NaIO4 (Pnc2) by r²SCAN => density 4.64 g/cm³, cohesive energy 2.96 eV/atom; vs observed: NaIO4 (H0_4, tetragonal, I41/a): density = 4.174 g/cm³
LaFe2H7 (Pmma) by r²SCAN => density 5.34 g/cm³, energy above competing phases 68 meV/atom, cohesive energy 3.21 eV/atom, states at Fermi level 0.14 per eV per atom
Li3Mn2In3O8 (P-4m2) by r²SCAN+U => density 5.79 g/cm³, energy above competing phases 20 meV/atom
ZnNi(CN)2 (P3m1) by r²SCAN => density 4.23 g/cm³, energy above competing phases 415 meV/atom, cohesive energy 4.86 eV/atom, states at Fermi level 0.17 per eV per atom